DFT results

| Crystal | Theory | Remark | Δ‡H at 298 K (singlet PES, referenced to separated reactants) [kJ mol⁻¹] |
|---|---|---|---|
| the gas-phase silylation SiBr4 + SiHCl3 → SiBr3SiCl3 + HBr | PBE0-D3(BJ)//ωB97X-D3(BJ) | not checked against measurements | 249.3 |